## C (space group Fd-3m), Al on C's site next to interstitial C, charge -2, spin 1/2, about Cs symmetry, nucleus: C with 3 C at 1.32 to 1.44 Å and 1 Al at 2.04 Å, part of the defect, 1.32 Å from the atom with the most spin
HSE06 results
A_iso(¹³C): -25.7 MHz
dipolar ¹³C hyperfine coupling constant T (A∥ = a_iso + 2T): -2.15 MHz
atomic spin population (Voronoi partitioning): 0.001 electrons
s contribution to the site's PAW-sphere spin magnetisation: -0.004 electrons
site-projected net spin of p character (PAW sphere): -0.014 electrons

## 4H-SiC, Ti_Si–F_C, 4H polytype, charge 0, spin 1/2, on the hexagonal site of Si and the quasi-cubic site of C, about Cs symmetry, nucleus: C with 4 Si at 1.85 to 1.89 Å, 3.53 Å from the atom with the most spin, mean of 2 alike
r2SCAN on HSE06 geometries results
remark: in a test radical the isotropic part was over 25% off the all-electron value
A_iso(¹³C): 12.0 MHz
dipolar ¹³C hyperfine coupling constant T (A∥ = a_iso + 2T): 2.10 MHz